First-principles data

isolated neutral Pd–W diatomic system, lowest electronic state found
functional: scalar-relativistic r²SCAN
energy of the next electron configuration found above the lowest (1 Å apart): 0.38 eV
energy of the next electron configuration found above the lowest (1.1 Å apart): 0.05 eV
energy of the next electron configuration found above the lowest (1.2 Å apart): 0.27 eV
energy of the next electron configuration found above the lowest (1.3 Å apart): 0.03 eV
energy of the next electron configuration found above the lowest (1.4 Å apart): 0.18 eV
energy of the next electron configuration found above the lowest (1.5 Å apart): 0.18 eV

N(ads) on bare Ir(111), atomic adsorption, coverage 0.98 per nm²
functional: RPBE
shortest bond from adsorbate N to surface Ir: 1.96 Å

water-solvated [MoO(H$_2$O$_2$)(O$_2$)$_2$(H$_2$O)] complex, roughly pentagonal bipyramidal, singlet, ligand bound by 4 O and 1 OH, protonated at O and coordinated O; ligand, in any protonation state: peroxide
functional: B3LYP-D4/C-PCM with no outer waters
shortest bond length from Mo to the ligand's O: 1.930 Å
longest bond length from Mo to the ligand's O: 1.940 Å
bond length from Mo to the ligand's OH: 2.608 Å
bond length from Mo to oxo: 1.673 Å
bond length from Mo to water: 2.136 Å

aqueous-phase hydrolysis of the Si-O linkage by H$_3$O⁺ in the Si(OH)$_3$-OSiH$_3$ cluster representing SiO$_2$, no further explicit waters, etchant at 1 mol/L, associative path
functional: ωB97M-V/SMD//B3LYP-D4
remark: this method missed its lab check; with so few waters the separated reactants lie too high, so the etchant seems too reactive
Gibbs energy of the reactant complex relative to the separated reactants (25 °C): 3.3 kJ/mol
Gibbs energy of the first transition state relative to the separated reactants (Si-O forms, 25 °C): 76.2 kJ/mol
Gibbs energy of the intermediate relative to the separated reactants (adduct, 25 °C): 49.9 kJ/mol
Gibbs energy of the second transition state relative to the separated reactants (Si-O breaks, 25 °C): 63.4 kJ/mol
Gibbs energy of the product complex relative to the separated reactants (25 °C): 31.6 kJ/mol